Calculated properties

Within r2SCAN, rhombohedral KErS$_2$ (R$\bar{3}$m) is found to have a maximum atom-resolved spin moment of 2.968 μ_B.